Computed values

Task: estimate the r2SCAN result for AuCu3Sn4 [No. 51] (-2% (001) biaxial strain).
Answer: density of states within about 0.4 eV of the Fermi energy 0.316 states/eV per atom, elastic strain energy 6.901 meV/atom and mean biaxial stress (tension positive) -2.373 GPa